crystal & symmetry & method & result \\
\hline
Ni$_5$RuAl$_6$ & #65 & r2SCAN & nearest neighbours (Ni–Al) 2.46 Å; nearest neighbours (Ru–Al) 2.52 Å \\
SrCa$_7$Mn$_6$Al$_2$O$_{20}$ & #1 & r2SCAN+U & field gradient Vzz (Sr) -3.44 ×10²¹ V/m²; field gradient's asymmetry (Sr) 0.21; quadrupole coupling size (Sr) 25.4 MHz; highest NQR line (Sr) 4.21 MHz \\
ZrWAl & #74 & r2SCAN & interband ε2 (3 eV) 14; interband ε2 (5 eV) 8.0 \\
Rb$_3$PaU$_2$S$_6$ & #12 & r2SCAN+rVV10 & volume 28 Å³/atom \\
Ca$_2$Rh$_3$ & #64 & r2SCAN & magnetisation 0.028 T; spin polarisation at Fermi level -22 % \\
Ti3Ta4Nb4 & C2/m & r2SCAN & interband ε2 (3 eV) 17; interband ε2 (5 eV) 16 \\
YAu2Zn4 & P42/mnm & r2SCAN & colour CIELAB (L*) 83; colour CIELAB (a*) 1; colour CIELAB (b*) 0.00; colour CIELAB (C*) 1 \\
Mg$_3$SbN & #221 & r2SCAN & mean Bader charge (Mg) 1.66 e; mean Bader charge (Sb) -2.47 e; mean Bader charge (N) -2.52 e \\